Computed values

ScGaO3 (R3c); PBE; atomic volume 11.0 Å³ per atom
VSnS3Se (P21/m), sheet, 1 layer; PBE+D3(BJ); average nearest-neighbor distance ⟨d_NN⟩ 2.425 Å; thickness between the outermost atoms 3.071 Å; lattice parameter along the a axis 3.416 Å; unit-cell edge length b 6.389 Å
silica(110) surface (#82), 18.8 Å thin film; PBE; ionization potential 8.08 eV; vs experiment: SiO2 (amorphous): ionisation energy = 9.4 eV
SnGe3 (R3m); PET-OMat-S (machine-learned potential); atomic volume 27.1 Å³ per atom
TiMoCo(010) surface (#46), 5.8 Å thin film; PBEsol; specific surface energy 2.95 J/m²
ordered NaCl0.2Br0.8(100) surface (#139), 6.3 Å thin film; SevenNet-0 (machine-learned potential); specific surface energy 0.30 J/m²
alpha-quartz germanium dioxide(0001) surface, 7.7 Å thin film; PW91; specific surface energy 0.86 J/m²
chalcopyrite copper gallium sulfide(110) surface, 9.4 Å thin film; PBE; electron affinity χ 3.93 eV
TiTa2Si6(001) surface (#21), 13.1 Å thin film; PBE (remark: doubtful: it includes the strain energy of another functional's geometry); specific surface energy 2.43 J/m²
SbAsI6 (#146), isolated sheet, 2-layer-thick film; PBE0@PBE; calculated E_gap 3.36 eV
TaNbCN(11-20) surface (#156), 7.5 Å thin film; PET-OMAD-S (machine-learned potential); specific surface energy 3.20 J/m²
CaMgO4 (P21/c), (001) surface, 7.8 Å film; PBEsol; electron affinity χ 1.57 eV
tin carbide (#160), B_C center (site 2 of 5), with 5% boron; PBE; lattice parameter along the a axis 3.599 Å; lattice parameter c 44.26 Å; average nearest-neighbor distance at the 4-coordinate dopant site 2.230 Å; volumetric strain based on volume per atom 0.680 %
δ′-NbN (P63/mmc), (10-10) surface, 10.2 Å film; r2SCAN; work function φ 3.75 eV; vs experiment: NbN (phase not stated): work function = 3.92 eV
InGaAlAs3(11-20) surface (#156), 4.1 Å thin film; LDA; ionization potential 5.44 eV
NaGdO2(001) surface (#141), 8.0 Å thin film; PBE; magnetic moment per atom 1.75 μ_B/atom